| crystal | system | theory | remark | IR intensity per cell from the dynamic dipole normal to the surface [km/mol] |
|---|---|---|---|---|
| α-cristobalite SiO2(101) with 4.9 single silanols per nm² | band of the Si-O stretch of OH bonded to Hf and Si (one mode per cell) at the reacting site after the step O-HfI3* + H2S → O-HfI2(SH)* + HI (earlier: HfI4 binds at O-H and loses I as HI), 1.6 nm² cell | rev-vdW-DF2 | not checked against measurements; the product may have lower forms | 58 |
| β-Si3N4(0001) with 6.0 NH2 and 6.0 NH per nm² | band of the bend of NH bonded to two Si (the higher in wavenumber of 2 such; one mode per cell) at the reacting site after the step Ru(dmbd)(CO)3 → Ru(dmbd)(CO)2* + CO (dmbd = 2,3-dimethylbutadiene), 1.5 nm² cell | PBEsol | not checked against measurements; the product may have lower forms | 10 |
| amorphous InGaZnO4 with 6.9 OH per nm² | band of the antisymmetric Ga-O stretch of OH bonded to Ga and W (mixed with the skeletal bend at W bonded to four F and three O; symmetric W-O stretch of OH bonded to Ga and W; one mode per cell) at the reacting site after the step O-WF5* + H2O → O-WF4(OH)* + HF (earlier: WF6 binds at O-H and loses F as HF), 1.2 nm² cell | rev-vdW-DF2 | not checked against measurements; one small patch, and a learned potential made the glass; the product may have lower forms | 8.7 |
| otherwise hydrogen-saturated 2×1 silicon (001) surface | band of the antisymmetric deformation of GeH3 bonded to Ge (2 modes per cell) at the reacting site after the step Ge2H6(g) → Ge2H5* + H* (at the two atoms of one dimer (bare Si and bare Ge)), computational cell 2.4 nm² in area | rev-vdW-DF2 | not checked against measurements; the product may have lower forms | 14 |
| pristine Ru(0001) | band of the Ru-O stretch of O bonded to Mo and Ru (mixed with the Mo-Cl stretch of Cl bonded to Mo; the higher in wavenumber of 2 such; one mode per cell) at the reacting site after the step MoO2Cl2 → MoO2Cl* + Cl*, computational cell 1.0 nm² in area | PBEsol | not checked against measurements; the product may have lower forms | 17 |